Calculated properties

| Formula | Space group | Method | Theoretical band-gap energy [eV] |
|---|---|---|---|
| PdCu2Cs2Br6 | #12 | DFT-HSE06 | 1.64 |